[rev-vdW-DF2] SiH₃(NiPr₂) adsorbate on a clean TiSi₂(001) substrate (C54 phase), undissociated, 0.64 molecules/nm² (remark: the thin slab distorts; the surface is metastable, as it has a lower form; a bond of the surface opens): shortest bond from adsorbate Si to surface Ti = 2.62 Å